Compound & Space group & System & Method & Mean atomic volume [Å³/atom] \\
\hline
As$_{4}$S$_{3}$O & No. 1 & biaxial ε$_{∥}$ = -3%, (001) plane & DFT (LDA) & 19 \\
Cs2RbCl3 & P-3m1 & - & DFT-r2SCAN & 41 \\
GaCdSbS & No. 160 & - & DFT-r2SCAN & 27 \\
CrTi$_{5}$ & No. 2 & - & DFT-r2SCAN & 16 \\